Computed values

Task: estimate the DFT (r2SCAN) result for La2Sn2O7 [Fd-3m, cubic].
Answer: static permittivity 16.7